Simulation summary

At the DFT-r2SCAN level, PbBeZn2Se4 (P3m1) shows a formation energy of -0.68 eV/atom.
According to rVV10, triclinic C$_{7}$H$_{6}$N$_{4}$Se (P$\bar{1}$) has a formation energy of 0.09 eV/atom.
At the r²SCAN+rVV10 level, hexagonal Mn2 N1 Sb1 (P$\bar{6}$m2) (remark: not the ground state; doubtful: it includes the strain energy of another functional's geometry) shows a formation energy of 0.03 eV/atom.
According to TM, orthorhombic Cu$_{2}$CdSnSe$_{4}$ (copper cadmium tin selenide) (Pmm2) (remark: doubtful: it includes the strain energy of another functional's geometry) has a formation energy of -0.25 eV/atom.
According to r²SCAN+D3(BJ), monoclinic Bi2 Se5 (C2/m) (remark: doubtful: it includes the strain energy of another functional's geometry) has a formation energy of -0.11 eV/atom.
At the DFT-PBEsol level, orthorhombic Co1 Cu1 Se4 Sn1 (Imma) shows a formation energy of -0.30 eV/atom.
According to DFT-PBEsol, hexagonal As1 Fe3 (P6$_{3}$/mmc) has a formation energy of -0.02 eV/atom.
According to PET-OMat-S (machine-learned potential), orthorhombic Cu1 Hf1 Pb1 (Pnma) has a formation energy of 0.07 eV/atom.
According to DFT-PBEsol, Pt2Si3 (P-3m1) has a formation energy of -0.37 eV/atom.
At the MACE-MPA-0 (machine-learned potential) level, monoclinic Ge1 S4 Si1 (C2) shows a formation energy of -0.48 eV/atom.
According to DFT-PBEsol, cubic MnSi$_{2}$ (manganese disilicide) (Fm$\bar{3}$m) has a formation energy of -0.15 eV/atom.
According to DFT-HSE06, orthorhombic C2 Ti1 V2 (Immm) has a formation energy of -0.81 eV/atom.